- gaseous InMe2(OCH2CF3)⁺, doublet, cation of: dimethyl(2,2,2-trifluoroethoxo)indium: ωB97X-D3(BJ) Hirshfeld charge on the In atom 0.74 e, Hirshfeld charge on each methyl ligand -0.03 e, Hirshfeld charge on the 2,2,2-trifluoroethoxo ligand 0.33 e, Hirshfeld spin population on the In atom 0.01, Hirshfeld spin population on each methyl ligand 0.01, Hirshfeld spin population on the 2,2,2-trifluoroethoxo ligand 0.98
- gaseous InHMe2, name: hydridodimethylindium: ωB97X-D3(BJ) Hirshfeld charge on the In atom 0.56 e, Hirshfeld charge on the lone H on the central In -0.16 e, Hirshfeld charge on each methyl ligand -0.20 e
- gaseous InMe(NCO)⁺, singlet, cation of: (isocyanato)(methyl)indium: ωB97X-D3(BJ) Hirshfeld charge on the In atom 1.06 e, Hirshfeld charge on the methyl ligand 0.10 e, Hirshfeld charge on the isocyanato ligand -0.16 e
- gaseous InCl2(OtBu), name: (tert-butoxo)dichloroindium: ωB97X-D3(BJ) Hirshfeld charge on the In atom 0.69 e, Hirshfeld charge on each Cl atom -0.24 e, Hirshfeld charge on the tert-butoxo ligand -0.21 e
- gaseous InMe(NHtBu), name: (tert-butylamido)(methyl)indium: ωB97X-D3(BJ) Hirshfeld charge on the In atom 0.37 e, Hirshfeld charge on the methyl ligand -0.16 e, Hirshfeld charge on the tert-butylamido ligand -0.21 e, Hirshfeld spin population on the In atom 0.72, Hirshfeld spin population on the methyl ligand 0.19, Hirshfeld spin population on the tert-butylamido ligand 0.08
- gaseous InH2(tBu)⁻, doublet, anion of: (tert-butyl)dihydridoindium: ωB97X-D3(BJ) Hirshfeld charge on the In atom -0.09 e, Hirshfeld charge on each lone H on the central In -0.23 e, Hirshfeld charge on the tert-butyl ligand -0.45 e, Hirshfeld spin population on the In atom 0.77, Hirshfeld spin population on each lone H on the central In 0.05, Hirshfeld spin population on the tert-butyl ligand 0.12
- gaseous InMe(NEt2)⁻, singlet, anion of: (diethylamido)(methyl)indium: ωB97X-D3(BJ) Hirshfeld charge on the In atom -0.08 e, Hirshfeld charge on the methyl ligand -0.40 e, Hirshfeld charge on the diethylamido ligand -0.52 e
- gaseous InMeI⁺, singlet, cation of: iodo(methyl)indium: ωB97X-D3(BJ) Hirshfeld charge on the In atom 0.84 e, Hirshfeld charge on the methyl ligand 0.07 e, Hirshfeld charge on the I atom 0.09 e
- gaseous In(O2CH)2⁻, singlet, anion of: bis(formato)indium: ωB97X-D3(BJ) Hirshfeld charge on the In atom 0.17 e, Hirshfeld charge on each formato ligand -0.59 e
- gaseous In(O2CH)2⁺, singlet, cation of: bis(formato)indium: ωB97X-D3(BJ) Hirshfeld charge on the In atom 1.10 e, Hirshfeld charge on each formato ligand -0.05 e
- gaseous In(NHMe), name: (methylamido)indium: ωB97X-D3(BJ) Hirshfeld charge on the In atom 0.29 e, Hirshfeld charge on the methylamido ligand -0.29 e
- gaseous InH2(NEt2), name: (diethylamido)dihydridoindium: ωB97X-D3(BJ) Hirshfeld charge on the In atom 0.48 e, least positive Hirshfeld charge on one lone H on the central In -0.15 e, most positive Hirshfeld charge on one lone H on the central In -0.14 e, Hirshfeld charge on the diethylamido ligand -0.19 e
- gaseous InHF2⁺, doublet, rearranged, cation of: difluorohydridoindium: ωB97X-D3(BJ) Hirshfeld charge on the In atom 1.04 e, Hirshfeld charge on the H atom 0.30 e, least positive Hirshfeld charge on one F atom -0.26 e, most positive Hirshfeld charge on one F atom -0.09 e, Hirshfeld spin population on the In atom 0.79, Hirshfeld spin population on the H atom 0.00